We ran RPBE//rev-vdW-DF2 on the elementary step cyclo[CCH2CH2CHCHCH2CH2CH]* → cyclo[CCCH2CH2CHCHCH2CH2]* + H* on the Ir(100) surface (remark: not checked against measurements) and found that its ΔrE for separately adsorbed species is -0.66 eV.

When H2O2* → 2 OH* at an Rh(111) surface covered beforehand by 1.9 (EtCp) per square nanometre (1.57 nm² cell) is calculated with RPBE//rev-vdW-DF2 (remark: not checked against measurements), the ΔrE for separately adsorbed species is -2.17 eV.

When the reaction Al-O-H* + Sn(NMe2)4 → Al-O-Sn(NMe2)3* + HNMe2 (next cycle's ligand exchange; following O-H* + AlMe3 → O-AlMe2* + CH4 and then O-AlMe2* + H2O → O-AlMe(OH)* + CH4 and then O-AlMe(OH)* + H2O → O-Al(OH)2* + CH4; the grafted Al is bonded to one O and one OH of the surface) on α-cristobalite SiO2(101) with a single-silanol density of 4.9 nm⁻² (1.63 nm² cell) is calculated with HSE06-D3(BJ)//r2SCAN+rVV10 with a ωB97M-V cluster correction (remark: not checked against measurements; the starting surface has a lower form), the ΔE from infinitely separated reactants to infinitely separated products is -1.26 eV, the net energy change for adsorption plus surface reaction, starting from separated reactants and excluding product desorption is -1.99 eV and the gaseous product desorption energy is 0.73 eV.